{"formula": "bare Ge(100) slab with p(2×2) dimer buckling", "case": "Cl atom (bonded to Zr, and to Ge of the surface) of intact adsorbed ZrCl4, adsorption density 0.78 nm⁻²", "xc": "r2SCAN ΔSCF on r2SCAN+rVV10 geometries", "remark": "not checked against measurements", "Cl 2p3/2 core-electron binding energy shift (ΔCEBE) relative to Cl bound to Zr in an isolated ZrCl4 molecule [eV]": -1.99, "ΔBE_initial(Cl 2p3/2) vs. Cl bonded to Zr in ZrCl4(g) [eV]": 0.17, "Cl 2p3/2 BE shift due to final-state effects, referenced to Cl bound to Zr in ZrCl4 vapor [eV]": -2.16}
{"formula": "bare monoclinic HfO2(001)", "case": "Cl atom (bonded to Al, and to Hf of the surface) of intact adsorbed AlMe2Cl, coverage 0.95 per nm²", "xc": "PBEsol ΔSCF on r2SCAN+rVV10 geometries", "remark": "not checked against measurements; the surface is metastable, as it has a lower form; a bond of the surface opens", "Cl 2p3/2 CLS relative to Cl bonded to Al in gas-phase dimethylaluminium chloride [eV]": -0.39}
{"formula": "clean rutile TiO2(110) surface", "case": "Cl atom (in ClMoO2; bonded to Mo) of reacted MoO2Cl2 (split into ClMoO2 (on O and Ti) and Cl (on Ti)), adsorption density 0.87 nm⁻²", "xc": "PBEsol ΔSCF on r2SCAN+rVV10 geometries", "remark": "not checked against measurements; other products may be lower", "Cl 2p3/2 core-electron binding energy shift (ΔCEBE) relative to Cl bound to Mo in an isolated MoO2Cl2 molecule [eV]": -1.18}
{"formula": "bare GaAs(110)", "case": "Cl atom (bonded to B; Cl-B 1.80 Å) of intact adsorbed BCl3, coverage 0.74 per nm²", "xc": "HSE06 ΔSCF on r2SCAN+rVV10 geometries", "remark": "not checked against measurements", "Cl 2p3/2 core-electron binding energy shift (ΔCEBE) relative to Cl bound to B in an isolated BCl3 molecule [eV]": -2.80}
{"formula": "clean Ta(110)", "case": "Cl atom (in Cl4Ta; bonded to Ta, and to Ta of the surface; one of 2 alike) of the adsorbed product of the step TaCl5 → TaCl4* + Cl*, adsorption density 0.81 nm⁻²", "xc": "PBEsol ΔSCF on r2SCAN+rVV10 geometries", "remark": "not checked against measurements; the product may have lower forms", "ΔE_B(Cl 2p3/2) + Φ(adsorbate-free surface), relative to the average over 5 Cl bonded to Ta in gaseous TaCl5 [eV]": -1.85}
{"formula": "bare Cu(100)", "case": "Cl atom (in Cl4W; bonded to W, and to Cu of the surface; one of 4 alike) of the adsorbed product of the step WCl5 → WCl4* + Cl*, coverage 0.99 per nm²", "xc": "r2SCAN ΔSCF on r2SCAN+rVV10 geometries", "remark": "not checked against measurements; may be in another magnetic state; the product may have lower forms", "Cl 2p3/2 binding energy shift relative to Cl bonded to H in gas-phase HCl (work function of the adsorbate-free surface added) [eV]": -4.60, "Cl 2p3/2 BE shift, initial-state part (adsorbate-free surface WF added, reference: Cl bonded to H in gas-phase HCl) [eV]": 0.24, "Cl 2p3/2 BE shift due to final-state effects, referenced to Cl bound to H in HCl vapor (WF of the adsorbate-free surface added to the BE) [eV]": -4.84}